DFT results

formula & space group & system & functional & remark & result \\
\hline
Ti$_{3}$TaMg$_{2}$C$_{2}$ & P3m1 & - & DFT-r2SCAN & - & ΔE$_{f}$ -0.53 eV per atom \\
Sc$_{6}$GeTe$_{3}$Se$_{2}$ & C2/m & - & MACE-MPA-0 (machine-learned potential) & - & lowest optical phonon frequency at Γ (imaginary shown as negative) 72.63 cm^-1 \\
B2 TaRu & Pm-3m & - & LAK & - & D(E) averaged from about 0.2 eV below to about 0.2 eV above E$_{F}$ 1.536 states/eV per atom; mean magnitude of the group velocity on the Fermi surface 3.360 10⁵ m/s \\
TaFe$_{3}$ & Fm$\bar{3}$m & - & DFT-r2SCAN & - & ΔE$_{f}$ -0.01 eV per atom \\
Cu$_{7}$Cd & Fm$\bar{3}$m & under 5 GPa & DFT-PBEsol & - & atomic volume 12.1 Å³ per atom \\
UNiGa$_{5}$ & P4/mmm & - & DFT-r2SCAN & not the ground state & D(E) averaged from about 0.2 eV below to about 0.2 eV above E$_{F}$ 0.549 states/eV per atom; spin polarisation near the Fermi level 21.94 % \\
WAl$_{8}$ & I4/mmm & - & EAM (force field) & doubtful: it relaxed to a cell whose proportions differ from the given one's by over 8% & atomic volume 16.6 Å³ per atom \\
cubic perovskite CaTiO$_{3}$ & - & - & TASK & - & median energy of optical excitations 7.058 eV \\
Ti$_{5}$Pt$_{3}$ & P4/mmm & - & DFT-PBEsol & - & atomic volume 15.5 Å³ per atom \\
CsMg$_{3}$ZnPAs$_{2}$ & Pmm2 & -1.5% biaxial strain parallel to (010), zero out-of-plane strain & DFT-r2SCAN & - & harmonic mean of the directional hole effective masses 0.439 m_e; median energy of optical excitations 4.469 eV; E$_{strained}$ − E$_{unstrained}$ 3.343 meV per atom; mean in-plane stress σ$_{∥}$ (positive = tensile) -1.384 GPa \\
La$_{2}$PbHfO$_{6}$ & R3 & at the lattice parameters of La$_{2}$PbTiO$_{6}$ & vdW-DF-C09 & - & computed E$_{g}$ (direct) 3.277 eV \\
Cu$_{2}$CdSiS$_{2}$Se$_{2}$ & C2 & +0.75% shear, axes [100] and [010] & DFT-PBEsol & - & harmonic mean of the directional hole effective masses 0.332 m_e; E$_{strained}$ − E$_{unstrained}$ 0.140 meV per atom; shear stress component 0.297 GPa \\
SnTiH$_{6}$ & Fm$\bar{3}$m & - & r2SCAN+SOC & - & D(E) averaged from about 0.2 eV below to about 0.2 eV above E$_{F}$ 0.803 states/eV per atom; largest local magnetic moment (spin contribution) 1.468 Bohr magnetons; maximum on-site orbital magnetic moment (absolute value) 0.065 Bohr magnetons \\
Fr5BrClI3 & P-1 & P1 order with 42% unlike pairs & DFT-r2SCAN & - & ΔE$_{f}$ -1.92 eV per atom \\
Sr$_{3}$PbCu$_{2}$O$_{6}$ & P$\bar{1}$ & P$\bar{1}$ ordering, 44% unlike pairs & optB88-vdW & doubtful: it includes the strain energy of another functional's geometry & relative energy vs. C2 ordering 2.293 meV per atom \\
NaAg$_{3}$HfS$_{4}$ & Ima2 & - & DFT (LDA) & doubtful: it includes the strain energy of another functional's geometry & relative energy vs. P$\bar{4}$3m ordering 97.45 meV per atom \\
Rh$_{5}$CuGa$_{4}$ & P4/mmm & - & DFT-PBEsol & - & computed E$_{g}$ 0.00 eV \\
GdPtSi & I4$_{1}$md & - & DFT-PBEsol & - & length of lattice vector a 4.086 Å; lattice parameter c 14.32 Å; D$_{calc}$ 10.56 g/cc; average distance from each atom to its closest neighbor 2.616 Å \\
cubic double perovskite Sr$_{2}$AlNbO$_{6}$ & - & (001)-plane biaxial strain: -1.5% & LAK & doubtful & harmonic mean of the directional hole effective masses 1.179 m_e \\
C$_{2}$F$_{3}$N & Cmc2$_{1}$ & under 3 GPa & HISS & - & computed E$_{g}$ (direct) 9.594 eV; harmonic mean of the directional hole effective masses 4.736 m_e \\
Pt$_{3}$PdFe$_{4}$ & P4mm & - & PET-OMat-S (machine-learned potential) & - & single-crystal elastic constant C44 49.85 GPa; ν (Hill average) 0.369; aggregate compressional wave velocity V$_{P}$ 4.274 km/s; transverse acoustic velocity v$_{T}$ in polycrystalline form 1.944 km/s; Θ$_{D}$ (elastic) 271.2 K \\
Ga$_{4}$PAsSb$_{2}$ & I$\bar{4}$2m & - & DFT-PBEsol & doubtful: the gap is so narrow that the bands may be inverted & harmonic mean of the directional hole effective masses 0.050 m_e \\
InGaZnO4 & R3m & - & DFT-PBEsol & - & lowest optical phonon frequency at Γ (imaginary shown as negative) 86.61 cm^-1 \\
chalcopyrite CuBSe$_{2}$ & I$\bar{4}$2d & (001)-plane biaxial strain: -1.5% & DFT-PBEsol & - & atomic volume 16.4 Å³ per atom \\
CdHfF$_{6}$ & P$\bar{3}$ & - & BEEF-vdW & - & harmonic mean of the directional hole effective masses 3.345 m_e \\
TiNi$_{4}$Ag & F$\bar{4}$3m & under 10 GPa & vdW-DF3-opt2 & - & computed E$_{g}$ 0.00 eV \\
In5GaN5As & Cm & -2% biaxial strain in the (001) plane & optPBE-vdW & - & D(E) averaged from about 0.4 eV below to about 0.4 eV above E$_{F}$ 0.077 states/eV per atom \\
HfPt$_{2}$Se$_{5}$Te & P3m1 & (0001)-plane biaxial strain: -0.75% & rev-vdW-DF2 & - & D(E) averaged from about 0.2 eV below to about 0.2 eV above E$_{F}$ 0.134 states/eV per atom \\
In$_{3}$AlP$_{3}$As & P3m1 & -2.25% biaxial strain parallel to (0001), zero out-of-plane strain & DFT-r2SCAN & - & harmonic mean of the directional hole effective masses 0.237 m_e; E$_{strained}$ − E$_{unstrained}$ 14.15 meV per atom; mean in-plane stress σ$_{∥}$ (positive = tensile) -4.191 GPa \\
Bi$_{3}$SbSeTe$_{5}$ & R3m & - & PET-OMat-S+D3(BJ) (machine-learned potential) & without LO-TO splitting & ω$_{max}$(Γ) 169 cm^-1 \\
MgCu$_{2}$GeTe$_{4}$ & Amm2 & - & PBEsol+D3(BJ) & - & D(E) averaged from about 0.4 eV below to about 0.4 eV above E$_{F}$ 0.419 states/eV per atom \\
SrPb$_{3}$Ti$_{4}$O$_{12}$ & Amm2 & - & optB88-vdW & - & harmonic mean of the directional hole effective masses 0.652 m_e \\